Calculated properties

According to PET-OMat-S (machine-learned potential), ordered Cd0.8Hg0.2Se0.4Te0.6 [Imm2] has a bulk modulus K of 38 GPa.
At the DFT (PBEsol) level, Na2MnSnI6 [R3] shows a C33 of 30.67 GPa, a C44 of 10.33 GPa, a maximum local spin moment of 4.448 μ_B, a Voigt-Reuss-Hill Poisson ratio ν_VRH of 0.331, a longitudinal wave speed c_L in a polycrystal of 2.620 km s⁻¹ and a polycrystalline shear wave velocity of 1.318 km s⁻¹.
According to MS1, In4B3Sb3As4 [R3m] has an average DOS within approximately ±0.4 eV of the Fermi level of 0.294 states/eV per atom.
At the MACE-MPA-0 (machine-learned potential) level, CaY2SnO6 [R3] (+1.5% biaxial strain in the (10-10) plane) (remark: without LO-TO splitting) shows a highest Γ-point phonon frequency of 553 cm⁻¹.
At the HSE06 hybrid DFT level, ordered FrMnBr2.5Cl0.5 [Amm2] (remark: not the ground state) shows a computed band gap E_g of 3.98 eV.
At the HSE06 hybrid DFT level, SnHgTeSe [Cm] shows a heat of formation of -0.22 eV atom⁻¹.
At the HSE06 hybrid DFT level, Ru3AgCu2 [P4/mmm] shows a computed band gap E_g of 0.00 eV.
According to HSE12, TiZrGe [P4/nmm] has a computed band gap E_g of 0.00 eV.
According to r2SCAN meta-GGA, Ba4MgSe5 [R-3m] has a calculated density of 4.858 g/cm^3, a mean nearest-neighbor separation of 3.185 Å, a lattice parameter a of 4.538 Å, a c lattice constant of 55.68 Å and an average Ba-site bond length (6 nearest neighbors) of 3.281 Å.
According to r2SCAN meta-GGA, C15 LaCo2 [Fd-3m] has an average DOS within approximately ±0.2 eV of the Fermi level of 1.034 states/eV per atom, a near-E_F spin polarization of -44.53 % and a maximum local spin moment of 1.190 μ_B.
According to r2SCAN meta-GGA, rock-salt titanium carbide [Fm-3m] (uniaxial strain ε = +0.75% along [001]) has a computed band gap E_g of 0.00 eV.
At the MACE-MPA-0 (machine-learned potential) level, NaHgSbSe4 [I-4] (remark: doubtful: it relaxed to a cell whose proportions differ from the given one's by over 8%) shows a G_VRH of 3.82 GPa, a VRH Young's modulus of 10.33 GPa, a C11 of 15.43 GPa, a C12 of 7.12 GPa, a C13 of 11.05 GPa and a C33 of 18.14 GPa.
According to AM05, NaLiZnSe2 [P3m1] (remark: without LO-TO splitting) has a highest Γ-point phonon frequency of 380 cm⁻¹.
At the r2SCAN+D4 level, KGaSSe [R3m] shows a computed direct band gap of 1.819 eV.
According to DFT (PBEsol), AgSn2 [Fm-3m] (biaxial ε_∥ = -0.8%, (111) plane) has a V/N of 24.8 Å^3/atom.
According to PET-OMAD-S (machine-learned potential), Y3In3ZrTe8 [R-3m] has a V/N of 32.7 Å^3/atom.
According to HSE06 hybrid DFT, ZrNbAlC [P63mc] has an average DOS within approximately ±0.2 eV of the Fermi level of 0.255 states/eV per atom.
At the M05 level, ordered In0.5Al0.5P0.5As0.5 [Pmm2] (uniaxial strain ε = -1.5% along [001]) shows a computed band gap E_g of 2.51 eV.
At the BEEF-vdW level, LiO8 [Cm] (3 GPa) shows a V/N of 10.5 Å^3/atom.
At the HSE06 hybrid DFT level, In4BSb5 [R3m] shows an average DOS within approximately ±0.2 eV of the Fermi level of 0.047 states/eV per atom.
According to DFT (PBEsol), ordered Sc0.5Al0.5N [R3m] (remark: without LO-TO splitting) has a highest Γ-point phonon frequency of 687 cm⁻¹.
According to DFT (PBEsol), Mn2OsC6As6 [P-31m] has a lowest Γ-point phonon frequency excluding acoustic modes (imaginary reported as negative) of 23.37 cm⁻¹.
According to r2SCAN meta-GGA, Pt2Al [I4/mmm] has a V/N of 14.6 Å^3/atom.
According to r2SCAN+D3(BJ), Ca4H6BrCl [C2/m] (+1.5% biaxial strain in the (010) plane) has a lowest Γ-point phonon frequency excluding acoustic modes (imaginary reported as negative) of 97.30 cm⁻¹, a ⟨ε_∞⟩ of 4.267 and a polarization-averaged long-wavelength refractive index of 2.066.